Computed values

HSE06 on r2SCAN geometries run on reduced-density amorphous InGaZnO4 (ρ = 5.24 g cm⁻³), In atom (bonded to 5 O; to 6 O without the defect; 2.05 Å from the defect) at an O vacancy (charge +2; the missing O was bonded to 2 In and 2 Zn; nearest metals In at 2.0 Å, Zn at 2.2 Å, Zn at 2.3 Å, Ga at 3.4 Å and Ga at 3.8 Å) (remark: such values missed their lab check, which had only other elements; a learned potential made the glass; includes a lasting rearrangement of the glass) finished: quadrupole coupling C_Q of ¹¹⁵In = 332 MHz